Simulation summary

rutile (titanium(IV) oxide), Al(Ti) defect, +1.2% biaxial strain in the (001) plane, 1/8 doping by PET-OMAD-S+D3(BJ) (machine-learned potential) => substitution energy 2.5 eV
ordered NiZnSb₀.₅As₀.₅ (space group P4mm), Ga(As) defect, 1/4 substitution by DFT-LDA (remark: doubtful: it includes the strain energy of another functional's geometry) => substitution energy -0.4 eV
NbMo₃C₂N₂ (space group P3m1), B(C) defect (next to 6 Mo), 1/8 substitution by DFT-LDA (remark: doubtful: it includes the strain energy of another functional's geometry) => substitution energy 0.3 eV
GeSi5N8 (space group I-4), Ce substituting for Si (site 2 of 2), 1 in 10 by SevenNet-0 (machine-learned potential) => substitution energy 0.0 eV
LaScTa2O8 (space group P1), P substituting for O (site 3 of 8), 1 in 16 by MACE-MPA-0 (machine-learned potential) => substitution energy 6.5 eV
GaAlN2 (space group P3m1), Zn substituting for Ga (site 2 of 2), 1 in 8 by MACE-MPA-0 (machine-learned potential) => substitution energy 1.5 eV
Ti₃V₂Si₃ (space group P6₃/mcm), Mo(V) defect, 1/8 substitution by DFT (PBE) (remark: doubtful: it includes the strain energy of another functional's geometry) => substitution energy 0.3 eV
rhombohedral C3S, S(O) defect (site 1 of 9), 1/15 substitution by r2SCAN meta-GGA (remark: doubtful: it includes the strain energy of another functional's geometry) => substitution energy 3.4 eV